Simulation summary

cyclo[C(CH2CH3)CH2CH2CHCH] adsorbed on Al/Co-terminated CoAl(110) | rev-vdW-DF2 | q_ads (Bader) -0.68 e | ΔΦ (after minus before adsorption) at one adsorbate per 0.91 nm² -0.91 eV | largest harmonic frequency of the adsorbed species 3028 cm-1
surface decomposition of AlH(CH3)2F* to Al(CH3)2F* + H* on the Al termination of RuAl(100) | r²SCAN+rVV10//rev-vdW-DF2 (remark: the same calculation in rev-vdW-DF2 missed its lab check; only an estimate, as no saddle converged) | activation energy (E_a) relative to the adsorbed reactant state 0.85 eV
C-type Y2O3, diffusion of the Al_Y-V_Y complex, path: the lowest for long-range travel, charge -3 | r2SCAN (remark: a rival form or path lies close; not checked against measurements) | migration barrier at a hydrostatic volumetric strain of -1.5% 2.303 eV | migration barrier at a hydrostatic volumetric strain of +1.5% 2.129 eV | activation energy for migration in the most favorable orientation, (001) biaxial strain of -2% 2.201 eV | activation energy for migration in the most favorable orientation, (001) biaxial strain of +2% 2.107 eV | activation energy for migration in the most favorable orientation, uniaxially stressed along [110] to -1% strain 2.209 eV | activation energy for migration in the most favorable orientation, uniaxially stressed along [110] to +1% strain 2.281 eV
the gas-phase reaction Ti(N(CH3)2)2Cl2 → Ti(CH3NCH2)Cl2 + HN(CH3)2 | r²SCAN-D4//PBE0-D3(BJ) (remark: the same calculation in ωB97M-V missed its lab check on main-group barriers; the saddle lies below the separated products) | ΔH‡(298 K), single step 152.7 kJ/mol
RhCp(CO)2 adsorbed on Rh(111) | r²SCAN+rVV10//rev-vdW-DF2 (remark: the same calculation in rev-vdW-DF2 missed its lab check; the slab's lower magnetic state isn't used) | adsorption energy (negative values indicate binding) -3.64 eV | E_f (vs. Rh(s), CH4(g), H2O(g), H2(g)) 7.80 eV
gas-phase reaction SiCl3(OiPr) → SiCl3 + OiPr | a collision-limit estimate on ωB97M-V//PBE0-D3(BJ) (remark: not checked against measurements) | log10 of the upper-bound first-order rate constant (s⁻¹) in the high-pressure limit at 200 °C -35.4 | log10 of the upper-bound first-order rate constant (s⁻¹) in the high-pressure limit at 300 °C -25.7 | log10 of the upper-bound first-order rate constant (s⁻¹) in the high-pressure limit at 400 °C -18.9
SnO2 (tetragonal, P42/mnm) with 3.12% Br occupancy of the O site (1.7×10²¹ cm⁻³), periodic array of neutral dopants, at the undoped r2SCAN lattice, site symmetry m, no spin-orbit coupling | HSE06 on r²SCAN geometries (remark: not checked against measurements; another form is close in energy, and other methods may prefer it) | doping-induced shift of the lowest sublevel of the split valence band edge -0.426 eV | spectral weight (SW) of the lowest of the levels split from the top of the valence band 14 % | valence band edge shift due to doping (second split component from the bottom) 0.017 eV | Bloch spectral weight of the second level of the split VBM in order of increasing energy 75 %
polar o-phase (Pca21) HfO2 (001) film with 6 layers of metal ions and vacuum on both sides, polar axis c, with 4 H2O taken up on each face per 26 Å² cell, faces named by its polarization as cut | r²SCAN+rVV10 (remark: not checked against measurements; the film left that phase as it relaxed, and what it became depends on the search; some molecules are loosely bound and turn easily; sensitive to the arrangement of H; the k-mesh can miss a band edge) | ionization energy (IE) of the surface toward which the polarization points 5.10 eV | IP (P⁻ surface) 5.73 eV | χ (P⁺ surface) 1.04 eV | electron affinity of the negative polar surface 1.66 eV | computed bandgap energy (counting any surface states) 4.07 eV
Pca2_1 Hf0.5Zr0.5O2:(La,Ge) with 12.5% La and 6.25% Ge on the cation sublattice and 3.12% charge-compensating V_O on the O sublattice, stress-free, one quasi-random Hf13Zr13La4Ge2O62 cell, lowest unconstrained path found for polarization reversal in 32 formula units | r²SCAN+rVV10 | cell volume per cation at the saddle point 34.61 Å^3 | computed bandgap energy (at the transition state) 3.95 eV
an As dangling bond (backed by one Al, one Ga and one In) near the interface of Al2O3 on As-terminated In0.5Ga0.5As(001), 1.0 Å into the In0.5Ga0.5As from interface 2, the lower As-terminated (001) face of In0.5Ga0.5As against Al2O3, total charge 0, reaction: As-H + H2O → As-OH + H2 | r²SCAN+rVV10 (remark: one path at one site in one model; an end point may not be fully relaxed; the end is hardly a minimum; the path dips below its start; not checked against measurements) | total-energy change from initial to final state 1.10 eV
BN in F-43m, Ti on B's site, charge +1, atom: N with 4 B at 1.57 Å, 3.0 Å from the defect | r2SCAN | N Bader charge q (ground state) -2.19 e | change in N Bader charge relative to the perfect crystal 0.00 e
Cr-substituted m-phase Hf0.5Zr0.5O2 (P21/c) with a Cr cation fraction of 18.8% and a compensating O-vacancy fraction of 4.69%, stress-free, one quasi-random Hf13Zr13Cr6O61 cell | PBEsol (remark: the gap is narrow, which makes responses unsure) | mean strain-clamped static permittivity, electronic plus ionic 19.6 | minimum principal static dielectric constant (clamped, constant strain) 16.8 | median principal value of the static relative permittivity tensor, constant strain 21.0 | largest principal static dielectric constant at fixed strain 21.1
a free-standing (112) film of 8 cation layers cut from tetragonal (P42/nmc) ZrO2, indexed on a 3.6 × 3.6 × 5.2 Å cell, with 1 HCl taken up on each face per 37 Å² cell | one-shot HSE06 on r²SCAN+rVV10 orbitals and geometries (remark: not checked against measurements; it may have no barrier to the lower form; sensitive to the arrangement of H; only metastable) | shift in bulk-based ionization potential from the bare-slab value (averaged over both surfaces) 2.48 eV
uncovered (0001) face of ruthenium, surface Ru atom (bonded to H and 9 Ru; level with the adsorbate-free surface's top heavy atom) beside the adsorbed product of the step SiMe3* → SiMe2* + Me* (earlier: SiMe3(NMe2) dissociates at its bond to NMe2), coverage 0.99 per nm² | r²SCAN ΔSCF on r²SCAN+rVV10 geometries (remark: its lab check passed, but had no case like this; the product may have lower forms) | Ru 3d5/2 BE (vs. E_F, one-point calibration to experiment) 279.61 eV | Ru 3d5/2 binding energy shift relative to the substrate peak -0.39 eV | initial-state component of the Ru 3d5/2 binding energy shift with respect to the substrate line -0.33 eV | relaxation contribution to the Ru 3d5/2 chemical shift with respect to the substrate peak -0.06 eV
two-atom system of uncharged P and In in free space, lowest electronic state found, relative to the separate atoms | scalar-relativistic Hartree-Fock (remark: not checked against measurements) | interaction energy at a separation of 0.6 Å 802.2 eV | interaction energy at a separation of 0.7 Å 493.7 eV | interaction energy at a separation of 0.8 Å 297.9 eV | interaction energy at a separation of 0.9 Å 182.1 eV | interaction energy at a separation of 1 Å 114.8 eV | interaction energy at a separation of 1.1 Å 74.88 eV
gaseous SiCl3OH, 10 Pa in 100 Pa of N2 | unimolecular rate theory on ωB97M(2)//PBE0-D3(BJ) (remark: the same calculation in ωB97M-V missed its lab check on main-group rates) | lg(k/s⁻¹) at 100 °C, total for one-step unimolecular decomposition -22.1 | lg(k/s⁻¹) at 200 °C, total for one-step unimolecular decomposition -14.6 | lg(k/s⁻¹) at 300 °C, total for one-step unimolecular decomposition -9.8 | lg(k/s⁻¹) at 400 °C, total for one-step unimolecular decomposition -6.4 | T_dec (total one-step unimolecular decomposition rate = 0.01 s⁻¹) 600 °C
methylated a-SiO2 slab modeling SiOCH, bearing 2.8 Si-CH3 groups and 1.4 OH groups per nm², bis(ethylcyclopentadienyl)ruthenium adsorbed on a full inhibitor layer of methanesulfonic acid (bound by MeSO3H + OH* → CH3SO3* + H2O; 0.7 per nm²), 1.45 nm² cell, gas at 10 Pa | transition-state theory on HSE06-D3(BJ)//r²SCAN+rVV10 (remark: not checked against measurements; one patch of a glass that a learned potential made; the slab may have a lower form; with estimated vibrations) | log₁₀ of the equilibrium fractional surface coverage of the undissociated molecule at 250 °C, reactions excluded -7.8
surface reaction MoI4* + H* → MoI3* + HI* on the Si-terminated (112) surface of tetragonal MoSi2 | optB88-vdW//rev-vdW-DF2 (remark: this method puts whole depositions too far uphill) | reaction energy at infinite separation of the adsorbed species 0.02 eV
a 5-atom Pt cluster on hydroxylated α-Al2O3(0001), with 15.3 bridging OH per nm², lowest heaped or upright form | r²SCAN+rVV10 | shortest Pt-Pt distance in the cluster 2.39 Å | minimum distance to surface O atoms 2.09 Å | cluster net charge from Bader analysis -0.21 e | cluster net spin magnetic moment from Hirshfeld analysis 2.1 μB | energy to detach the cluster from the support with its shape held frozen (positive if bound) 3.64 eV
wurtzite AlN in P63mc, V on Al's site, charge +2, no free-carrier scattering, 1e20 defects/cm³, 300 K, relaxation-time approximation | r²SCAN + T-matrix and Boltzmann transport (remark: this method missed its lab check on dopants that give free carriers; the defect's scattering is probably a little low) | frequency below which phonons carry 50% of the heat 3.8 THz | phonon MFP Λ at κ_cum/κ_L = 50% 490 nm
an O vacancy holding one H in amorphous In-Zn oxide (In:Zn = 2:1), mean over sites | HISS + transition-state theory with r²SCAN prefactors (remark: a learned potential made the glass; not checked against measurements; in r2SCAN it would probably ionise first at some sites) | log10 rate constant (s⁻¹) at 100 °C for transfer of H from metal to oxygen forming OH, lowest-barrier path, charge state +1 -4.5 | log10 rate constant (s⁻¹) at 250 °C for transfer of H from metal to oxygen forming OH, lowest-barrier path, charge state +1 0.5 | log10 rate constant (s⁻¹) at 400 °C for transfer of H from metal to oxygen forming OH, lowest-barrier path, charge state +1 3.3
6R-CaGe2 in R-3m, r2SCAN structure | r²SCAN with spin–orbit coupling + Boltzmann transport with a constant mean free path (remark: not checked against measurements) | transverse ordinary magnetoresistance Δρ/ρ_0 (three-axis mean, B × mean free path = 100 T·nm) 2.5 % | transverse ordinary magnetoresistance Δρ/ρ_0 (three-axis mean, B × mean free path = 1000 T·nm) 110 % | orbital magnetoresistance with field parallel to current (average of three axes, B times mean free path = 100 T nm) 0.82 % | orbital magnetoresistance with field parallel to current (average of three axes, B times mean free path = 1000 T nm) 19 %
the reaction Mo(CH2CHCH2)Cp(CO)2* → Mo(cyclo[CCHCHCHCH])(CH2CHCH2)(CO)2* + H* on Mo(110) precovered with 1.7 (Cp) per nm², 1.75 nm² cell | harmonic transition-state theory on r²SCAN+rVV10//rev-vdW-DF2 (remark: the same calculation in rev-vdW-DF2 missed its lab check on clean surfaces' barriers; an adsorbed state may be short-lived; may be too fast, as any rise to the separated fragments isn't counted) | 200 °C forward rate constant, log10(k/s⁻¹) 0.9 | 300 °C forward rate constant, log10(k/s⁻¹) 3.0 | 400 °C forward rate constant, log10(k/s⁻¹) 4.4
TiSi2 in Cmcm, Ge on Si's site, the 4c Si site whose nearest neighbor is Si at 2.51 Å | LAK + defect scattering theory (remark: not checked against measurements) | Tr(Δρ_0)/(3c) (c → 0) 0.581 μΩ cm per at.%
wurtzite-phase AlN (0001) layer between two grounded O-terminated RuO2 (101) contacts, 8 cation planes thick, rutile RuO2 strained to fit the film, single domain, at the interface that the polarization points toward | r²SCAN+rVV10 (remark: not checked against measurements; an electrode reconstructed; an interface reacted) | number of contacts per unit area between film Al and electrode O atoms 8.0 per nm² | closest Al(film)···O(electrode) contact 1.77 Å | average Al–O contact length (Al in the film, O in the electrode) 1.80 Å | number of contacts per unit area between film Al and electrode Ru atoms 12.0 per nm² | closest Al(film)···Ru(electrode) contact 2.61 Å | average Al–Ru contact length (Al in the film, Ru in the electrode) 2.88 Å
the reaction CHNH2* → CNH2* + H* on Sc/Si-terminated ScSi(010) (axes c < a < b) | r²SCAN+rVV10//rev-vdW-DF2 (remark: not checked against measurements; the program warned about an electronic state) | reaction energy at infinite separation of the adsorbed species -0.06 eV
the reaction CHC* → CH* + C* on Si-terminated CoSi2(111) | harmonic transition-state theory on RPBE//rev-vdW-DF2 (remark: the surface itself rearranges) | log₁₀(k_−1/s⁻¹), reverse step, per site with θ = 1 for each reacting adsorbate, T = 300 °C 11.6
second intermediate in the aqueous cleavage of the Si-N bond of SiF3-NHSiH3 (a cluster model of silicon nitride) by HF with acetic acid, 3 further explicit waters, etchant at 1 mol/L, its parts already together, associative path; at this point: adduct | ωB97M-V/SMD//B3LYP-D4 | Si(central)–N(leaving) Wiberg index 0.47 | net atomic charge of the silicon centre from intrinsic atomic orbitals 2.06 e | net atomic charge of the leaving N from IAO population analysis -0.96 e
amorphous In-Zn oxide (In:Zn = 5:1), Zn atom (neighbours O at 1.98, 2.03, 2.03 and 2.09 Å; H at 1.85 Å; nearest metal Zn at 2.98 Å; 1.85 Å from the defect) at interstitial H (charge 0; as H on metal; nearest metals Zn at 1.9 Å, Zn at 2.8 Å, Zn at 3.0 Å, In at 3.0 Å and In at 3.1 Å) | LAK on r²SCAN geometries (remark: a learned potential made the glass; this form is never the stable one in HSE06) | atomic s spin population ρ_s in the PAW sphere -0.010 electrons | p-projected spin density integrated over the atomic PAW sphere 0.001 electrons | spin-up minus spin-down d occupation in the atom's PAW sphere 0.045 electrons
dimerized Si(100)-(2×1) surface saturated with one H atom per dimer atom, ethanol adsorbed, 1.18 nm² cell | transition-state theory on HSE06-D3(BJ)//r²SCAN+rVV10 (remark: not checked against measurements) | log10 of the rate coefficient for molecular desorption in s⁻¹ at 150 °C 12.7
two-atom system of uncharged Ru and Ba in free space, lowest electronic state found, head-on collision, by centre-of-mass energy | scalar-relativistic MP2 (remark: not checked against measurements) | r_min(E = 30 eV) 1.438 Å | r_min(E = 100 eV) 1.204 Å | r_min(E = 300 eV) 0.974 Å | r_min(E = 3000 eV) 0.519 Å
pristine TiN (100) facet, C atom (bonded to 3 H and Si; one of 3 alike) of intact adsorbed SiMe3Cl, coverage 0.86 per nm² | r²SCAN+rVV10 (remark: at best metastable, as a reacted form is lower) | distance from C to its nearest bonded H neighbour 1.09 Å | longest C–H bond length 1.10 Å | carbon–silicon bond length 1.86 Å | vertical position with respect to the top non-H surface atom prior to adsorption 2.9 Å